HfZrTaSe$_6$, neutral $\mathrm{V_{Hf}}$ center in a sheet, 36-atom host supercell, chemical potentials taken from the elemental phases
functional: r2SCAN
ΔE$_f$: 3.98 eV

In$_4$Ga$_2$Te$_3$Se$_3$ (P3m1, #156), neutral $\mathrm{V_{Se}}$ center (site 3 of 3), 36-atom host supercell, chemical potentials taken from the elemental phases
functional: HSE06+D3(BJ)
remark: doubtful: it includes the strain energy of another functional's geometry
ΔE$_f$: 3.10 eV